DFT results

r2SCAN run on zinc blende InP (F-43m), nearest-neighbor P_In–O_P pair, charge +3, C3v symmetry, local vibrational mode: the 2nd highest of 5 found about its light atoms, 2-fold degenerate finished: isotopic shift in harmonic frequency when the defect's ¹⁶O is replaced by ¹⁸O = -1.8 cm^-1
r2SCAN run on wurtzite GaN (P63mc), B on Ga's site next to a vacancy of Ga, charge 0, C1 symmetry, local vibrational mode: the 2nd highest of 6 (remark: the ground state's spin is unsure; may lie within the host's longitudinal optical band) finished: harmonic vibrational frequency shift on substituting ¹⁰B for the defect's ¹¹B = 14.6 cm^-1